First-principles data

Task: estimate the RPBE ΔSCF on r²SCAN+rVV10 geometries result for a surface Cu atom (bonded to 9 Cu, and to C and W of the adsorbate; 0.2 Å above the adsorbate-free surface's top heavy atom; one of 2 alike) beside the adsorbed product of the step W(CO)5* → W(CO)4* + CO* (earlier: W(CO)6 dissociates at its bond to CO) on bare Cu(111) slab (coverage 1.14 per nm²) (remark: its lab check passed, but had no case like this; the product may have lower forms).
Answer: core-level Cu 2p3/2 binding energy (from the Fermi level, calibrated to one measured line) 932.60 eV and core-level Cu 2p3/2 binding-energy shift (relative to the substrate's own line) -0.21 eV